Calculations on the (01-12) surface of Lu2Co3Al (R-3m) with r²SCAN yield an E_vac − EF of 3.56 eV.
Calculations on the (013) surface of TbAl4 (Imma) with r²SCAN yield an E_vac − EF of 3.99 eV.
Calculations on the (301) Nb5Ni4P4 surface (I4/m) (spin polarisation off) with r²SCAN yield an E_vac − EF of 4.27 eV.
Calculations on the (112) AlTi2 surface (I4/mcm) with r²SCAN yield an E_vac − EF of 4.08 eV.